First-principles data

## orthorhombic AuCu3Sr2 (No. 69)
r²SCAN results
CIE L*: 76
CIELAB a*: 1
CIE 1976 b* coordinate: 0.00
chroma C*: 2

## orthorhombic Fe (No. 63)
r²SCAN results
CIE L*: 79
CIELAB a*: -2
CIE 1976 b* coordinate: 0.00
chroma C*: 2

## orthorhombic Bi2KCl8 (No. 65)
r2SCAN+rVV10 results
CIE L*: 40
CIELAB a*: 0.00
CIE 1976 b* coordinate: -8
chroma C*: 8

## TiCuGeAs (P4/nmm)
r²SCAN results
CIE L*: 76
CIELAB a*: 0.00
CIE 1976 b* coordinate: -1
chroma C*: 1

## tetragonal Ni3Hf2Sc (No. 123)
r²SCAN results
CIE L*: 69
CIELAB a*: -3
CIE 1976 b* coordinate: -1
chroma C*: 3

## tetragonal AlLa8 (No. 139)
r²SCAN results
CIE L*: 89
CIELAB a*: -1
CIE 1976 b* coordinate: 0.00
chroma C*: 1

## tetragonal AuZrHf2N (No. 123)
r²SCAN results
CIE L*: 78
CIELAB a*: -2
CIE 1976 b* coordinate: -2
chroma C*: 3

## hexagonal TaInS2 (No. 187)
r²SCAN results
CIE L*: 66
CIELAB a*: 6
CIE 1976 b* coordinate: 6
chroma C*: 8

## tetragonal LiSi (No. 88)
r²SCAN results
CIE L*: 77
CIELAB a*: -1
CIE 1976 b* coordinate: 1
chroma C*: 2

## Sc8Te (P-62m)
r²SCAN results
CIE L*: 79
CIELAB a*: -3
CIE 1976 b* coordinate: 5
chroma C*: 6

## monoclinic CoMg3La (No. 11)
r²SCAN results
CIE L*: 83
CIELAB a*: 0.00
CIE 1976 b* coordinate: 1
chroma C*: 1

## orthorhombic PtCa2Ba (No. 63)
r²SCAN results
CIE L*: 78
CIELAB a*: -2
CIE 1976 b* coordinate: 14
chroma C*: 15

## monoclinic NiZrHfP (No. 11)
r²SCAN results
CIE L*: 71
CIELAB a*: 4
CIE 1976 b* coordinate: 0.00
chroma C*: 4

## La3Ru (Pnma)
r²SCAN results
CIE L*: 81
CIELAB a*: -1
CIE 1976 b* coordinate: 2
chroma C*: 2

## D8m W5Si3
r²SCAN results
CIE L*: 77
CIELAB a*: 4
CIE 1976 b* coordinate: 2
chroma C*: 5

## tetragonal Ru2YbP2 (No. 139)
r²SCAN results
CIE L*: 73
CIELAB a*: 2
CIE 1976 b* coordinate: 1
chroma C*: 2